Crystal; Space group; System; Functional; Remark; Seebeck coefficient at 300 K and a carrier concentration of 1e+18 cm⁻³ [uV/K]; Seebeck coefficient at 300 K and a carrier concentration of 1e+19 cm⁻³ [uV/K]; Seebeck coefficient at 300 K and a carrier concentration of 1e+20 cm⁻³ [uV/K]; Seebeck coefficient at 300 K and a carrier concentration of 1e+21 cm⁻³ [uV/K]
In₂S₃; No. 109; holes in the valence band; HSE06 + spin-orbit coupling; -; 599; 403; 222; 80
GeNb₃S₆; No. 193; n-type carriers; r2SCAN + spin-orbit coupling; The undoped crystal's own electrons and holes change the coefficient by 10 μV/K or more up to 10²¹ per cm³ at 300 K, up to 10²¹ at 600 K and up to 10²¹ at 900 K, and the second set's often at heavier doping and lower temperature too. Those values, of which some even have their sign reversed, hang on the overlap, and on giving electrons and holes the same relaxation time. r2SCAN can close a real gap. HSE06 gives these bands no gap; 13; 13; 14; 17
BiAlBr6; P-1; holes; HSE06 + spin-orbit coupling; -; 668; 470; 276; 101
BaPd(SO₄)₂; No. 12; holes in the valence band; HSE06 + spin-orbit coupling; The holes are so heavy that they may hop rather than move in bands, which the calculation assumes; 761; 562; 363; 158